Computed values

Crystal & Functional & Radiative electron capture rate constant [10⁻¹³ cm³/s] \\
\hline
Be–P in Al8Ga28N36 & HSE06 momentum matrix elements and transition energies & 0.809 \\
mercury–oxygen complex in Ga$_{30}$In$_{6}$N$_{36}$ & HSE06 momentum matrix elements and transition energies & 3.12 \\
Ba point defect in the Al$_{6}$Ga$_{30}$N$_{36}$ host & HSE06 momentum matrix elements and transition energies & 0.154 \\
Sr point defect in the Al$_{4}$Ga$_{26}$In$_{6}$N$_{36}$ host & HSE06 momentum matrix elements and transition energies & 0.0868 \\
Zn point defect in the Al$_{14}$Ga$_{22}$N$_{36}$ host & HSE06 momentum matrix elements and transition energies & 1.18 \\